We ran r2SCAN ΔSCF on r2SCAN+rVV10 geometries on a surface Al atom (bonded to 3 O, and to O of the adsorbate; 0.3 Å above the adsorbate-free surface's top heavy atom) beside intact adsorbed CO2 on clean α-Al₂O₃(0001) surface (adsorbed at a surface density of 0.73 × 10¹⁴ per cm²) (remark: its calibration, in a metal, may not carry over) and found that its core-level Al 2p3/2 binding energy (from the vacuum level of the adsorbate-free surface, calibrated to one measured line) is 79.11 eV.